With r2SCAN on HSE06 geometries, we obtain for a defect pair of C replacing N and C replacing N ($\mathrm{C_{N}}$–$\mathrm{C_{N}}$) in aluminum nitride (AlN) (charge -1, spin 1/2, about Cs symmetry, nucleus: N with 4 Al at 1.88 to 1.92 Å, 3.08 Å from the atom with the most spin, mean of 2 alike) a ¹⁴N nuclear quadrupole coupling constant of -0.06 MHz and an integrated spin magnetization in the atom's Voronoi volume of 0.025 electrons.